1. tetragonal Ga4ZnPt3Sr2 (P-4m2): DFT-r2SCAN Pt–Ga nearest-neighbor distance 2.54 Å, Zn–Ga nearest-neighbor distance 2.56 Å, Sr–Ga nearest-neighbor distance 3.34 Å
2. orthorhombic NpBa3F10 (Cmcm): r²SCAN+U magnetic moment 0.21 Bohr magnetons per atom